Crystal & Space group & Functional & Average volume per atom [Å³ per atom] \\
\hline
AuCa$_2$NNi & P4/mmm, #123 & OFR2 & 17.6 \\
Al$_2$O$_8$PSb & Cmmm, #65 & DFT-HSE06 & 9.0 \\